Simulation summary

We ran mBJ on ZnNa2Ge2Se6 [I4/mcm, #140] (structure from r2SCAN with the rVV10 vdW correction) and found that its computed least direct gap is 2.30 eV. We ran DD-r2SCANH with spin-orbit coupling on Sn2Ga2S5 [Pna21, #33] (at the r2SCAN geometry) and found that its computed least direct gap is 2.64 eV. Measurements on LiTaO3 (R3c) find a smallest direct gap of 4.9 eV (298 K). We ran QSGW on ferroelectric lithium metatantalate (at the r2SCAN geometry) and found that its computed least direct gap is 7.13 eV. When Ba6Al4(B6O13)(B6O14)(BO3)2 [P-1] (on the r2SCAN structure) is calculated with G0W0 from r2SCAN, the computed least direct gap is 7.58 eV.